Computed values

| Crystal | Space group | System | Theory | Calculated bandgap [eV] | experiment |
|---|---|---|---|---|---|
| InGa3Al2N6 | P3m1 | - | HSE06+D3(BJ)-ATM | 2.30 | - |
| ordered PbHf0.5Ti0.5O3 | P4mm | - | RPBE | 2.51 | - |
| ordered Ta0.5Nb0.5C | P-6 | -0.8% isotropic strain within the (0001) plane | DFT (LDA) | 0.00 | - |
| delafossite YCuO2 | R-3m | uniaxially strained by +0.5% along [0001] | PBE0 | 4.72 | unstrained YCuO2 (phase not stated): optical gap = 3.5 eV |